According to r2SCAN meta-GGA, Au boundary self-diffusion along the Σ5 (310)[001] symmetrical tilt GB in fcc Au (remark: this method missed its lab check) has an energy required to form an Au vacancy of 0.17 eV and an energy required to form an Au self-interstitial of 0.71 eV.